- oxygen adsorbed on Fe(110): RPA (GPAW) O adsorption energy at 1/4 ML coverage -2.96 eV, differential O adsorption energy from 1/4 to 1/2 ML -2.07 eV, differential adsorption energy of oxygen on going from 1/2 to 1 monolayer -1.18 eV
- Cu Σ5(210) grain boundary with S at interstitial site 1: LDA (Quantum ESPRESSO, on a learned potential's structure, mesh ang: 48) segregation energy normalized by the number of defects -1.11 eV
- O2 on O/Pt(111) (3/8 ML O*, remote from the pair): r2SCAN (our DFT code) Ea for O2 dissociation 0.51 eV, O2 adsorption energy (dissociative) -0.75 eV, work function prior to adsorption of O2 6.00 eV
- Σ13(320) CSL boundary in Mo with solute B placed interstitially at site no. 1: r2SCAN meta-GGA segregation energy normalized by the number of defects -3.32 eV, grain boundary energy (GBE) 0.466 J/m^2, grain boundary excess volume 0.337 angstrom
- a Σ27(115) grain boundary in Cu with its roomy atom taken out and its tight atom taken out: PET-MAD (a learned potential) segregation energy normalized by the number of defects -1.18 eV, grain boundary energy (GBE) 0.781 J/m^2, grain boundary excess volume 0.169 angstrom
- O2 on the (0001) face of osmium with 3/8 of a monolayer of O adatoms at sites neighboring the pair: the mean of r2SCAN and BEEF-vdW Ea for O2 dissociation 0.00 eV, O2 adsorption energy (dissociative) -3.52 eV
- O2 on a monolayer of Ti on Ir(111), with oxygen at 1/4 ML: PET-MAD (a learned potential) Ea for O2 dissociation 0.00 eV, O2 adsorption energy (dissociative) -12.7 eV
- Si hopping along O-Hf(for Si⁴⁺)-O at a Si(001)/SiO2 interface, model A (around 32: Si-O-Si 167° and 165°) at +0.7% strain: PET-MAD (a learned potential) E_form vs. the atom in crystalline Si 3.08 eV, migration barrier 1.93 eV
- O2 on Zr(0001), with oxygen at 1/4 ML: the mean of r2SCAN and BEEF-vdW Ea for O2 dissociation 0.00 eV, O2 adsorption energy (dissociative) -11.5 eV, work function prior to adsorption of O2 4.13 eV
- the insertion of SiH(SiH3) into H3C-SiH2SiH3: CCSD(T) (PySCF, jul-cc-pV(D+d)Z) insertion TS energy relative to isolated reactants 46.83 kJ/mol, reaction energy E_rxn -220.11 kJ/mol, ΔEST of the inserting species 54.44 kJ/mol
- insertion reaction of Si(OH)2 with the H3Si–OH σ bond: OrbMol (a learned potential, on PBE0 structures) binding energy of the pre-reaction complex 16.64 kJ/mol, insertion TS energy relative to isolated reactants 45.95 kJ/mol, reaction energy E_rxn -137.34 kJ/mol
- Σ9(114) grain boundary in Cu with C at interstitial site 2 and S at the tight substitutional site: PET-MAD (a learned potential) segregation energy normalized by the number of defects 0.13 eV, grain boundary energy (GBE) 0.838 J/m^2, grain boundary excess volume 0.942 angstrom
- Pb diffusion via the O–Si⁴⁺–O path around site 8 (∠Si–O–Si = 134° and 125°) in Si(001)/SiO2 interface model A at a strain of +5.2%: HSE06 hybrid DFT E_form vs. the atom in crystalline Si 2.64 eV, reaction energy ΔE for the diffusion step -0.582 eV
- oxygen on Ti_ML/Hf(0001): PET-MAD (a learned potential) O adsorption energy at 1/4 ML coverage -7.45 eV, differential O adsorption energy from 1/4 to 1/2 ML -7.25 eV, differential adsorption energy of oxygen on going from 1/2 to 1 monolayer -6.39 eV, frequency of the oxygen vibration normal to the surface at 1/4 ML coverage 468 cm^-1
- a (10-12) grain boundary in Ru with its tight atom taken out, in a 3-fold cell: PET-MAD (a learned potential) segregation energy normalized by the number of defects -0.908 eV, grain boundary energy (GBE) 1.16 J/m^2, grain boundary excess volume 0.185 angstrom
- Sn for Si in plane 2 (site 2, with 1 Zr and 4 Si as neighbours) at a contact of amorphous Zr0.50Si0.50 on Si, sample 2: PET-MAD (a learned potential, unrelaxed) dopant segregation energy referenced to the bulk -0.415 eV
- oxygen on a monolayer of Pd on Ru(0001), after 30 L of O2 at 400 K: kinetic Monte Carlo on PET-MAD (a learned potential) O adatom coverage 0.47 ML
- oxygen adsorbed on Tc(0001): r2SCAN (VASP, four layers) O adsorption energy at 1/4 ML coverage -3.76 eV, differential O adsorption energy from 1/4 to 1/2 ML -3.53 eV, differential adsorption energy of oxygen on going from 1/2 to 1 monolayer -2.94 eV, adsorption-induced work-function shift ΔΦ at θ = 1/4 ML 0.29 eV, frequency of the oxygen vibration normal to the surface at 1/4 ML coverage 519 cm^-1
- oxygen on W(110), after 3 L of O2 at 300 K: kinetic Monte Carlo on BEEF-vdW (VASP) O adatom coverage 0.53 ML
- insertion reaction of Al(SiH3) with the H3Si–OCH3 σ bond: r2SCAN (PySCF) binding energy of the pre-reaction complex 47.68 kJ/mol, insertion TS energy relative to isolated reactants -41.06 kJ/mol, reaction energy E_rxn -195.57 kJ/mol
- a-Ti0.33Si0.67/Si (contact sample 2, dopant: In_Si, plane 3, site 1, NN: 4 Si): a tunnelling model on HSE06+SOC base-10 logarithm of the contact resistivity in Ω·cm² -9.14
- Sb for Si in plane 3 (site 1, with 4 Si as neighbours) at a contact of amorphous Ti0.50Si0.50 on Si, sample 7: HSE06+SOC dopant segregation energy referenced to the bulk -0.00058 eV, change in n-type Schottky barrier height -0.465 eV
- Se for Si in plane 2 (site 2, with 4 Si as neighbours) at a contact of amorphous Ti0.33Si0.67 on Si, sample 1: a tunnelling model on r2SCAN (VASP, relaxed) base-10 logarithm of the contact resistivity in Ω·cm² -9.18
- a (10-14) grain boundary in Ru with C in hole 1 and O in hole 2 and C in hole 3: PET-MAD (a learned potential, grain ang: 16, relaxed ang: 12) segregation energy normalized by the number of defects -1.05 eV, grain boundary energy (GBE) -0.294 J/m^2, grain boundary excess volume 0.759 angstrom